Simulation summary

At the DFT (PBE) level, LiTi3N (Pm-3m) shows a bulk modulus of 134 GPa.
According to r2SCAN+rVV10, CsMnScSe3 (Cmcm, no. 63) has a largest atomic moment of 4.05 μB, a magnetisation of 0.00 T and a lead of parallel spins over the best other order of -98.8 meV per magnetic atom.
At the r2SCAN meta-GGA level, MgTi2Sn (P42/mmc) shows an energy of formation of -0.20 eV/atom.
According to HSE06 hybrid DFT, Cs2YbZnF6 (Fm-3m, no. 225) has a calculated least direct gap of 2.20 eV.
According to r2SCAN meta-GGA, NaMn2CuAs2 (P4/nmm, no. 129) has a density of 5.19 g/cm³, an energy above competing phases of 46 meV/atom and a cohesive energy of 3.31 eV/atom.
According to r2SCAN+U, CaFeF6 (P-1, no. 2) (remark: the magnetic order is undecided) has a net moment of 0.50 μB/atom.
According to r2SCAN meta-GGA, Na3AgCdOF4 (P4mm, no. 99) has a density of 4.89 g/cm³, an energy above competing phases of 63 meV/atom and a cohesive energy of 3.58 eV/atom.
At the r2SCAN meta-GGA level, ordered Sr0.5Ca0.5Ga1.5Al0.5 (P3m1, no. 156) shows a density of 4.36 g/cm³, an energy above competing phases of 35 meV/atom, a cohesive energy of 3.17 eV/atom and a states at Fermi level of 0.20 per eV per atom.
At the LDA against the same structure level, WTe2 (tungsten telluride) (R-3m, no. 166) (compare: structure) shows an energy in LDA above the lower structure in its try's report of 25 meV per atom.
At the r2SCAN meta-GGA level, Mn2CoGe2 (P21/m, no. 11) shows an energy of formation of -0.14 eV/atom.
At the r2SCAN+rVV10 level, CsSnF5 (P4/mmm, no. 123) shows a volume of 20.5 Å³/atom.
According to r2SCAN meta-GGA, MnOsO4 (Cmmm, no. 65) has a density of 8.43 g/cm³, a cohesive energy of 5.33 eV/atom and a states at Fermi level of 0.38 per eV per atom.